the reaction CH3CH* → CH2CH* + H* on Ni/Si-terminated NiSi(111) | optB88-vdW//rev-vdW-DF2 (remark: the same calculation in rev-vdW-DF2 missed its lab check) | activation barrier from the adsorbed reactant: 1.43 eV
amorphous In-Ga oxide (In:Ga = 3:1), In atom (bonded to 5 O; 3.21 Å from the defect) at an O vacancy (charge +2; the missing O was bonded to 4 In; nearest metals In at 2.4 Å, In at 2.5 Å, In at 2.6 Å, In at 3.1 Å and In at 3.2 Å) | DFT (r2SCAN) (remark: not checked against measurements; a learned potential made the glass; includes a lasting rearrangement of the glass; without the cell's charged background, about 0.2 eV higher per unit of positive charge; with the core hole its sign may differ) | initial-state In 1s binding-energy shift (relative to its element's mean in the defect-free film): 0.05 eV | initial-state In 1s binding-energy shift (relative to the same atom without the defect): 0.02 eV
Mo(110), with half a layer of O in threefold hollows (2×1), O atom (bonded to C, and to Mo of the surface) of intact adsorbed CO2, coverage 0.89 per nm² | RPBE ΔSCF on r2SCAN+rVV10 geometries (remark: not checked against measurements) | core-level O 1s binding-energy shift (relative to O bonded to C in gaseous CO2, after adding the adsorbate-free surface's work function): -5.81 eV
elementary step *CH2C → *CHC + *H on the Si/Ti-terminated (131) facet of TiSi2 (C54 structure, a < b < c) | rev-vdW-DF2 (remark: not checked against measurements) | reaction energy (each species adsorbed separately): 0.49 eV
amorphous phase of In-Ga-Zn-O with 1:4:1 cation stoichiometry, In atom (neighbours O at 2.03, 2.08, 2.11, 2.13 and 2.16 Å; nearest metal Ga at 2.85 Å; 4.74 Å from the defect) at an O vacancy holding one H (charge 0; as H on metal; the missing O was bonded to 1 In, 1 Ga and 1 Zn; nearest metals Ga at 1.7 Å, In at 1.8 Å, Zn at 2.1 Å, Ga at 3.5 Å and Zn at 3.6 Å) | LAK on r2SCAN geometries (remark: not checked against measurements; a learned potential made the glass; it may ionize in a larger cell; the isotropic part lacks core polarization; this form is never the stable one in HSE06) | isotropic ¹¹⁵In hyperfine coupling: 80.5 MHz | principal ¹¹⁵In hyperfine value (smallest in size): 77.6 MHz | principal ¹¹⁵In hyperfine value (middle in size): 78.1 MHz | principal ¹¹⁵In hyperfine value (largest in size): 85.8 MHz
amorphous Al2O3 with 7.2 OH/nm², trimethylaluminium adsorbed on a full inhibitor layer of acetic acid (bound by AcOH + OH* → C2H3O2* + H2O; 5.4 per nm²), 1.11 nm² of surface per supercell | rev-vdW-DF2//r2SCAN+rVV10 (remark: not checked against measurements; one patch of a glass that a learned potential made; the reference layer relaxed to a lower form; the slab has a lower form) | molecular adsorption energy (negative if bound): -1.13 eV
the reaction WCp2* + H* → W(Cp)* + CpH* on W(110) | harmonic transition-state theory on optB88-vdW//rev-vdW-DF2 (remark: the same calculation in rev-vdW-DF2 missed its lab check on barriers; the saddle is only one stage's, and another may be higher; DFT didn't follow the whole path) | log10 of the forward rate constant in s⁻¹ (200 °C, per site at unit coverages): -7.6 | log10 of the forward rate constant in s⁻¹ (300 °C, per site at unit coverages): -4.1 | log10 of the forward rate constant in s⁻¹ (400 °C, per site at unit coverages): -1.6 | log10 of the backward rate constant in s⁻¹ (300 °C, per site at unit coverages): 1.9
iridium (Ir) (Fm-3m), free-standing 0.95 nm thick (110) film, 7-atomic-layer film with current flowing along [1-10] at 300 K | PBEsol + non-self-consistent spin-orbit coupling on rescaled r2SCAN geometries (remark: not checked against measurements) | ballistic conductance per width: 17.6 G₀/nm | ballistic conductance per cross-sectional area: 1.44 ×10¹⁵ S/m² | ratio to the bulk's ballistic conductance per area: 0.741 | ratio to the bulk's conductivity (at the same constant relaxation time): 0.445